First-principles data

compound	symmetry	case	method	remark	result
rhombohedral BaTiO3	R3m	Ru on Ba's site	DD-RSH-CAM	further charges may be stable	(4+/2+) thermodynamic transition level above the valence band edge 1.61 eV; (4+/2+) thermodynamic transition level below the conduction band edge 3.61 eV; (2+/+) thermodynamic transition level above the valence band edge 2.26 eV; (2+/+) thermodynamic transition level below the conduction band edge 2.96 eV; (+/0) thermodynamic transition level above the valence band edge 3.20 eV; (+/0) thermodynamic transition level below the conduction band edge 2.02 eV
InGaZnO4 (IGZO)	P2/m	vacancy-Ga pair (VIn–GaZn), ordered mixed crystal	HSE06	the host may rearrange around Ga_Zn–v_In(+1); Ga_Zn–v_In can rearrange into a lower defect; the host may rearrange around v_In(0)	binding energy (Ga_Zn⁺ + V_In⁰ ⇌ (Ga_Zn–V_In)⁺, energy released on pairing) 0.01 eV
27R-silicon carbide	-	Al-for-C substitution (AlC), position 3a, x/a = 0, y/b = 0, z/c = 0.03	r²SCAN with HSE06 band edges	-	(3+/+) thermodynamic transition level above the valence band edge 0.97 eV; (3+/+) thermodynamic transition level below the conduction band edge 1.95 eV
orthorhombic-I ZrO2	Pbca	Ho on Zr's site	HSE06	4f levels left out	(+/-) thermodynamic transition level above the valence band edge 0.94 eV; (+/-) thermodynamic transition level below the conduction band edge 4.43 eV
BeCdSi2P4	I-4	Li-for-Be substitution (LiBe), defect formation energy minimized over growth conditions	r²SCAN with HSE06 band edges	-	formation energy E_f of the defect with charge 0 for a Fermi level at the top of the valence band 1.12 eV; formation energy E_f of the defect with charge -1 for a Fermi level at the top of the valence band 1.17 eV
cubic caesium antimonide	-	(1 0 0) surface, terminated by a half-occupied layer of Cs, with CsSb beneath	r²SCAN+rVV10	The ionisation energy lies outside the usual range, so it may be wrong	E_surf 0.34 J/m²
TaRuAs	F-43m	N-for-As substitution (NAs), defect formation energy minimized over growth conditions	r²SCAN with HSE06 band edges	further charges may be stable	formation energy E_f of the defect with charge +2 for a Fermi level at the top of the valence band 6.00 eV; formation energy E_f of the defect with charge +1 for a Fermi level at the top of the valence band 6.17 eV; formation energy E_f of the defect with charge 0 for a Fermi level at the top of the valence band 6.17 eV; formation energy E_f of the defect with charge -1 for a Fermi level at the top of the valence band 6.91 eV; formation energy E_f of the defect with charge -2 for a Fermi level at the top of the valence band 7.76 eV; formation energy E_f of the defect with charge -3 for a Fermi level at the top of the valence band 8.90 eV
layered hexagonal MgMoN2	-	Mo-site vacancy (VMo)	r²SCAN with HSE06 band edges	further charges may be stable	(-/2-) thermodynamic transition level above the valence band edge 0.36 eV; (-/2-) thermodynamic transition level below the conduction band edge 0.88 eV; (2-/3-) thermodynamic transition level above the valence band edge 0.92 eV; (2-/3-) thermodynamic transition level below the conduction band edge 0.32 eV
In3AsSe3	Cm	Sb-for-Se substitution (SbSe), 2a position (0.68, 0, 0.53), optimal growth conditions for forming this defect	r²SCAN+rVV10 with HSE06 band edges	further charges may be stable	formation energy E_f of the defect with charge +1 for a Fermi level at the top of the valence band 1.57 eV; formation energy E_f of the defect with charge 0 for a Fermi level at the top of the valence band 0.89 eV; formation energy E_f of the defect with charge -1 for a Fermi level at the top of the valence band 1.37 eV
double perovskite Ba2MgUO6	-	(1 1 1) surface, terminated by a half-occupied layer of Mg, with BaO3 beneath, from the bulk band edges	r2SCAN	-	E_vac − E_VBM 4.56 eV
vacancy-ordered double perovskite rubidium hexachloropalladate	-	(1 1 0) surface, terminated by 2 Cl, with Rb2PdCl2 beneath, from the bulk band edges	HSE06	-	electron affinity χ 5.88 eV
MgSnAsP	I212121	Eu on Mg's site	r²SCAN+rVV10 with HSE06 band edges	-	ZPL position for electron capture by a center of charge +1 1.20 eV; lattice relaxation energy for electron capture by the +1 charge state 0.20 eV; average phonon energy ⟨ħω⟩ for electron trapping at a defect of charge +1 17 meV; lower-bound estimate of the Huang–Rhys parameter S for electron trapping in charge state +1 11.5; configuration-coordinate crossing-point barrier for electron capture by the +1 charge state 1.26 eV; E_em (radiative e⁻ capture, initial charge +1) 1.00 eV
ZrCu2Zn	Fm-3m	single nickel impurity atom	r2SCAN	it replaces Cu	ΔH_sol at saturation 0.23 eV; ΔV on adding the solute -1.3 Å³ per solute atom
Ga4SnO7	Pmn2_1	In-for-Sn substitution (InSn), defect formation energy minimized over growth conditions	r²SCAN with HSE06 band edges	-	formation energy E_f of the defect with charge +1 for a Fermi level at the top of the valence band -0.03 eV; formation energy E_f of the defect with charge 0 for a Fermi level at the top of the valence band 1.19 eV; formation energy E_f of the defect with charge -1 for a Fermi level at the top of the valence band 3.35 eV
EuOI (europium oxyiodide)	P4/nmm	-	r²SCAN+rVV10	-	exfoliation energy normalised by in-plane area 16.5 meV/Å²; per-atom exfoliation energy 44 meV atom⁻¹; single-layer electronic density of states at the Fermi energy 0.68 per eV per atom; work function of the layer 6.61 eV
Ga7AlP8	F-43m	P on Al's site	r²SCAN with HSE06 band edges	-	ZPL position for electron capture by a center of charge +2 1.26 eV; lattice relaxation energy for electron capture by the +2 charge state 0.27 eV; average phonon energy ⟨ħω⟩ for electron trapping at a defect of charge +2 33 meV; lower-bound estimate of the Huang–Rhys parameter S for electron trapping in charge state +2 8.2; configuration-coordinate crossing-point barrier for electron capture by the +2 charge state 0.90 eV; E_em (radiative e⁻ capture, initial charge +2) 0.99 eV
BeZnGe2As4	I-42m	interstitial H, in the growth that favours it most	r²SCAN with HSE06 band edges	-	defect formation energy E^f for a mid-gap Fermi level 1.56 eV
tetragonal double perovskite Sr2CaWO6	-	Nb-for-W substitution (NbW)	r²SCAN with HSE06 band edges	The perfect crystal gains by a distortion that a defect or a carrier set off in another calculation, so it is probably unstable at 0 K, and these numbers are for the undistorted form	N_unpaired (q = +1) 0.00; N_unpaired (q = 0) 1; N_unpaired (q = -1) 0.00
h-boron nitride	-	H-H pair (H_i–H_i)	HSE06	H_i–H_i(+2) is lower with its parts further apart	(2+/0) thermodynamic transition level above the valence band edge 1.08 eV; (2+/0) thermodynamic transition level below the conduction band edge 4.47 eV
Li4Ta3NbO12	R3	F-for-O substitution (FO), 9b position, fractional coordinates 0.05, 0.7, 0.36, optimal growth conditions for forming the defect	r²SCAN with HSE06 band edges	further charges may be stable	formation energy E_f of the defect with charge +1 for a Fermi level at the top of the valence band -3.41 eV
Hf2Ag	I4/mmm	single indium impurity atom	r2SCAN	it replaces Ag; with a chemical potential of -0.32 eV for the replaced atom	solution energy relative to the elemental solute -0.61 eV
2H-WS2	P63/mmc	Cr on W's site, in the growth that favours it most	r²SCAN+rVV10 with HSE06 band edges	-	defect formation energy E^f for a mid-gap Fermi level 0.73 eV
Ca5(AsO4)3F (calcium arsenate fluoride)	P-1	(1 0 0) surface, terminated by a half-occupied layer of Ca, with O beneath, from the bulk band edges	r2SCAN	-	electron affinity χ 1.75 eV
AgHgSI	Pmma	Ag migration by the vacancy mechanism, charge: 1, path: the easiest	HSE06 on a learned potential's paths	-	migration barrier E_m 0.23 eV